{"formula": "Bi4Ti", "sg": "C2/c, monoclinic", "case": "Zr replacing Ti, 1 out of 6", "xc": "DFT (r2SCAN)", "substitution energy [eV]": -0.13}
{"formula": "GeSiO4", "sg": "Cmmm", "case": "(010) surface, 9.2 Å film", "xc": "r2SCAN+D3(BJ)-ATM", "ionization energy [eV]": 7.86}
{"formula": "CdZn3STe3", "sg": "Pm", "xc": "DFT-LDA", "computed widest gap near the Fermi level [eV]": 0.749, "computed gap between filled and empty levels [eV]": 0.749}
{"formula": "Bi8Pd3Pt", "sg": "R-3, rhombohedral", "case": "Cd replacing Bi (next to 1 Bi and 3 Pd), 1 out of 16", "xc": "DFT (r2SCAN)", "substitution energy [eV]": 0.37}